First-principles data

Cs2NaPCl6 [#225] by hybrid DFT (HSE06) → theoretical minimum direct energy gap 3.66 eV, theoretical band gap including spin-orbit coupling 3.45 eV
Gd2O2ICl [P4mm] by hybrid DFT (HSE06) → theoretical minimum direct energy gap 4.79 eV, theoretical band gap including spin-orbit coupling 4.39 eV
Ba2DyBiO6 [#225] by hybrid DFT (HSE06) (remark: 4f levels left out) → theoretical minimum direct energy gap 3.77 eV, theoretical band gap including spin-orbit coupling 3.79 eV, theoretical Eg^dir (with SOC) 3.79 eV
Rb2SrCuCl5 [Cmc21] by hybrid DFT (HSE06) → theoretical minimum direct energy gap 3.98 eV, theoretical band gap including spin-orbit coupling 3.93 eV